First-principles data

porous OSG low-k dielectric (SiCOH) with Si:CH3 = 3:2 (represented by Si27C18O45H54), one NH3 molecule, at one cell's lowest site, centred 2.56 Å from the nearest atom of the undisturbed glass, closest contact H to O 2.30 Å; PBE0-D3(BJ) on r²SCAN+rVV10 geometries (remark: not checked against measurements; the glass is a bond-switching model); binding energy of the dissolved species in the host (free gas as zero, negative if bound) -0.38 eV
tetragonal titanium trialuminide in I4/mmm, #139, Ru on the Al site (Ru_Al), the lowest of the inequivalent sites; PBEsol on r²SCAN geometries (remark: not checked against measurements); solution energy of Ru relative to bulk Ru and bulk Al 0.44 eV
amorphous TiO2, one Ne atom, at one cell's lowest site, centred 2.33 Å from the nearest atom of the undisturbed glass, closest contact Ne to O 2.44 Å; rev-vdW-DF2 on r²SCAN+rVV10 geometries (remark: not checked against measurements; a learned potential made the glass); binding energy of the dissolved species in the host (free gas as zero, negative if bound) 0.35 eV
La interstitial in hydrogenated amorphous silicon nitride (a-SiN:H, 20 at.% H), charge 0, mean over cells' lowest sites; DD-PBE0 on r²SCAN geometries (remark: not checked against measurements; the glass is a bond-switching model; charge or spin leaves the guest in some cells; the guest binds to a flaw of the glass in some cells); solution energy relative to a free lanthanum atom -5.74 eV
orthorhombic nickel monosilicide in Pnma, #62, B in an interstitial position (B_i), most stable site, B next to 4 Si and 6 Ni, B taken from B2H6 with release of H2; PBEsol on rescaled r²SCAN geometries (remark: not checked against measurements); E_sol (no ZPE) 2.02 eV; ΔE_sol (with r2SCAN ZPE correction) 1.67 eV
hydrogenated amorphous silicon nitride (SiN:H) with 20% H (modelled as Si44N62H26), one triplet O2 molecule, at one cell's lowest site, centred 2.13 Å from the nearest atom of the undisturbed glass, closest contact O to H 2.15 Å; rev-vdW-DF2 on r²SCAN+rVV10 geometries (remark: not checked against measurements; the glass is a bond-switching model; the search can miss sites where the gas takes an electron or reacts); binding energy of the dissolved species in the host (free gas as zero, negative if bound) 0.26 eV
amorphous Al3O3N, one H2O molecule, at one cell's lowest site, centred 2.27 Å from the nearest atom of the undisturbed glass, closest contact H to O 1.58 Å; PBE0-D3(BJ) on r²SCAN+rVV10 geometries (remark: not checked against measurements; a learned potential made the glass; for the intact gas, which may also react with the glass); binding energy of the dissolved species in the host (free gas as zero, negative if bound) -0.64 eV
an extra Na atom in amorphous Ti37Al27C36, relaxed from the largest voids, mean over sites; DFT (r2SCAN) (remark: not checked against measurements; a learned potential made the glass; the glass settled further at some sites); solution energy with bulk sodium as the reference state 1.84 eV